BaSrDySbO6 (space group F-43m, no. 216) by r2SCAN meta-GGA (remark: 4f moments left out) → magnetic moment 0.00 μB per atom
monoclinic Cu6Sn5(1 3 2) by r2SCAN meta-GGA → work function 4.45 eV
Mn2V3O8 (space group P6_3mc, no. 186) by r2SCAN+rVV10 → largest atomic moment 3.83 μB, magnetisation 0.00 T, lead of parallel spins over the best other order -26 meV per magnetic atom
Mn2AlB4 (space group Immm, no. 71) by r2SCAN meta-GGA → formation energy -0.26 eV per atom